cinnabar CdTe, +1.5% shear strain between [11-20] and [1-100] by DFT (LDA) => energy relative to the unstrained cell -5.703 meV/atom, shear stress 0.270 GPa
Sn3S2Se (C2/c) by DFT-PBEsol => shear modulus (Hill average) 30.39 GPa, Young's modulus (Hill average) 77.67 GPa, Poisson's ratio (Hill average) 0.278, longitudinal speed of sound in a polycrystal 4.189 km/s, transverse speed of sound in a polycrystal 2.323 km/s, elastic Debye temperature 265.1 K
AuRhGeS4 (Imma) by DFT-HSE06 (remark: doubtful: it includes the strain energy of another functional's geometry) => formation energy -0.4 eV per atom
Al2Ti2O7 (C2/c), +2.25% uniaxial strain along [001] by DFT-r2SCAN => calculated band gap 4.2 eV
LiO2Br (P42/ncm) by rev-vdW-DF2 => elastic constant C11 43.56 GPa, elastic constant C12 30.53 GPa, elastic constant C13 19.30 GPa, elastic constant C33 26.92 GPa, elastic constant C44 -4.18 GPa
Y3Co7Ir2 (R-3m) by SevenNet-0 (machine-learned potential) => formation energy -0.2 eV per atom
AgCuCoSn (Pmmm) by PET-OMat-S (machine-learned potential) => volume 15 Å³ per atom
K2TlAs (Amm2) by SevenNet-0 (machine-learned potential) => bulk modulus 15 GPa